compound  symmetry  case  measured  functional  result
NiTaF6  P4/mmm  P4/mmm order with 67% unlike pairs  -  MACE-MPA-0 (machine-learned potential)  atomic volume 16.1 Å^3/atom
Ag3 Al2 Sr1  P6/mmm, #191  uniaxial [0001] strain of +3%, laterally clamped  -  HLE17  mean density of states in a window of roughly ±0.2 eV centred on EF 0.490 states/eV per atom
Ga1 In1 Li2 Se4  I-42m, #121  -  -  SOGGA  direction-averaged hole mass mh (harmonic mean) 0.297 m0; arithmetic mean of the Voigt and Reuss shear moduli 13.01 GPa; Young's modulus (Voigt–Reuss–Hill average) 31.79 GPa; Hill-averaged Poisson ratio 0.222; polycrystalline P-wave velocity 2.777 km/s
C1 Se2  P4_2/mnm, #136  0.5 GPa  -  r2SCAN+D3(BJ)  atomic volume 28.5 Å^3/atom
Al2 Co1 Ir1  P4/mmm, #123  under biaxial strain of +2% in the (001) plane  -  r2SCAN  mean density of states in a window of roughly ±0.2 eV centred on EF 0.207 states/eV per atom; Fermi velocity averaged over the Fermi surface 6.538 10⁵ m/s; spin polarisation near the Fermi level 29.87 %; highest spin moment of any atom 0.666 μ_B; ⟨σ∥⟩ (tension positive) 7.799 GPa
Al1 Cr1  Fd-3m, #227  -  -  HSE06  calculated smallest direct gap 1.847 eV; highest spin moment of any atom 3.082 μ_B
Ba3Ta2CrO9  P-3m1  +2% uniaxial strain along [0001], other dimensions held  -  r2SCAN+rVV10  magnetic moment 0.13 μB/atom
Mn3 Sn1  Pm-3n, #223  at the lattice parameters of V3Sn  unstrained Mn3 Sn1 (phase not stated): ordered moment 3 μB (for Mn, approximate, non-collinear 120 degree order)  HSE06  elastic modulus C44 57.04 GPa; highest spin moment of any atom 3.866 μ_B; Hill-averaged Poisson ratio 0.282; polycrystalline P-wave velocity 5.772 km/s; polycrystalline shear wave velocity 3.182 km/s; elastic Debye temperature θD 430.1 K